DFT results

| Crystal | Symmetry | System | Theory | Remark | Result |
|---|---|---|---|---|---|
| CdHfO3 | #12 | (001) surface plane, d_slab = 21.2 Å | PBE | - | mean nearest-neighbor separation 2.070 Å; slab thickness between the outermost nuclei 18.74 Å; closest atom–atom distance 1.897 Å |
| Mo2N3Zr | #36 | (010) surface plane, d_slab = 22.5 Å | r²SCAN | - | mean nearest-neighbor separation 2.161 Å; slab thickness between the outermost nuclei 21.34 Å; closest atom–atom distance 2.096 Å |
| Br6FeRu | #146 | two-dimensional crystal, 2-layer | rev-vdW-DF2 | - | mean nearest-neighbor separation 2.500 Å; geometric thickness (center to center of the outermost atoms) 8.798 Å; average interlayer distance d 5.914 Å |
| Al6HfNb | #12 | (010) surface plane, d_slab = 3.9 Å | PBE | - | mean nearest-neighbor separation 2.665 Å; slab thickness between the outermost nuclei 2.135 Å; closest atom–atom distance 2.563 Å |
| Cu4NaSb2 | #166 | (11-20) surface plane, d_slab = 8.6 Å | PBE | - | mean nearest-neighbor separation 2.632 Å; slab thickness between the outermost nuclei 6.998 Å; closest atom–atom distance 2.463 Å |
| Cd2Se4TeZn3 | #44 | (100) surface plane, d_slab = 6.3 Å | PBE | - | mean nearest-neighbor separation 2.529 Å; slab thickness between the outermost nuclei 4.942 Å; closest atom–atom distance 2.444 Å |
| Sb4S3Te3 | Cm | sheet, 2 layers | PBE+D3(BJ) | - | mean nearest-neighbor separation 2.803 Å; geometric thickness (center to center of the outermost atoms) 16.96 Å; average interlayer distance d 9.701 Å |
| ordered Na0.75Li0.25I | #166 | (10-10) surface plane, d_slab = 3.9 Å | PBE | - | mean nearest-neighbor separation 2.870 Å; slab thickness between the outermost nuclei 3.670 Å; closest atom–atom distance 2.556 Å |
| ScAlN2 | P3m1 | (11-20) surface, 6.7 Å film | PBEsol | - | mean nearest-neighbor separation 1.889 Å; slab thickness between the outermost nuclei 5.226 Å; closest atom–atom distance 1.814 Å |
| TaP | P-6m2 | (11-20) surface, 6.6 Å film | PBE | - | mean nearest-neighbor separation 2.481 Å; slab thickness between the outermost nuclei 5.374 Å; closest atom–atom distance 2.454 Å |
| O2Te | #19 | (010) surface plane, d_slab = 4.9 Å | PBEsol | - | mean nearest-neighbor separation 1.868 Å; slab thickness between the outermost nuclei 4.309 Å; closest atom–atom distance 1.807 Å |
| rock salt FNa | - | (001) surface plane, d_slab = 13.9 Å | PBEsol | - | mean nearest-neighbor separation 2.312 Å; slab thickness between the outermost nuclei 11.60 Å; closest atom–atom distance 2.302 Å |
| Al6AuLa2Pt | #8 | (010) surface plane, d_slab = 8.7 Å | PBEsol | - | mean nearest-neighbor separation 2.636 Å; slab thickness between the outermost nuclei 6.803 Å; closest atom–atom distance 2.439 Å |
| Bi2Sb4Te9 | #12 | two-dimensional crystal, 1 monolayer | PBE+D3(BJ) | - | mean nearest-neighbor separation 3.026 Å; geometric thickness (center to center of the outermost atoms) 7.536 Å; length of lattice vector a 4.270 Å; b-axis lattice constant 22.25 Å |
| O1-CoO2 | - | two-dimensional crystal, 2-layer | PBE+D3(BJ) | - | mean nearest-neighbor separation 1.877 Å; geometric thickness (center to center of the outermost atoms) 6.334 Å; average interlayer distance d 4.448 Å |
| BiSbSeTe2 | #160 | two-dimensional crystal, 3-layer | PBE+D3(BJ) | - | mean nearest-neighbor separation 3.010 Å; geometric thickness (center to center of the outermost atoms) 26.87 Å; average interlayer distance d 9.864 Å |
| AuPb4Rh | #97 | (100) surface plane, d_slab = 14.2 Å | PBE | - | mean nearest-neighbor separation 2.889 Å; slab thickness between the outermost nuclei 12.92 Å; closest atom–atom distance 2.735 Å |
| CNb2O2Se | #4 | (100) surface plane, d_slab = 10.9 Å | PBEsol | - | mean nearest-neighbor separation 2.018 Å; slab thickness between the outermost nuclei 13.05 Å; closest atom–atom distance 1.864 Å |
| CdMoO6Sn | #149 | (11-20) surface plane, d_slab = 10.7 Å | PBE | - | mean nearest-neighbor separation 1.933 Å; slab thickness between the outermost nuclei 10.25 Å; closest atom–atom distance 1.761 Å |
| rutile O2Ru | - | (001) surface plane, d_slab = 6.2 Å | PBEsol | - | mean nearest-neighbor separation 1.853 Å; slab thickness between the outermost nuclei 4.520 Å; closest atom–atom distance 1.819 Å |
| zinc blende AsGa | - | (110) surface plane, d_slab = 22.0 Å | PBEsol | - | mean nearest-neighbor separation 2.456 Å; slab thickness between the outermost nuclei 20.61 Å; closest atom–atom distance 2.434 Å |
| ordered NiGe0.5Si0.5 | #31 | (100) surface plane, d_slab = 8.5 Å | PBE | - | mean nearest-neighbor separation 2.295 Å; slab thickness between the outermost nuclei 6.890 Å; closest atom–atom distance 2.244 Å |
| BaCuNiAs2 | I-4m2 | (100) surface, 4.2 Å film | PBE | - | mean nearest-neighbor separation 2.493 Å; slab thickness between the outermost nuclei 4.291 Å; closest atom–atom distance 2.307 Å |
| ordered Hf0.75Ti0.25Se2 | #12 | two-dimensional crystal, 2-layer | PBE+D3(BJ) | doubtful: the cells may differ in a second way, such as a distortion that only some of them made, so their differences needn't come from the stated change | mean nearest-neighbor separation 2.588 Å |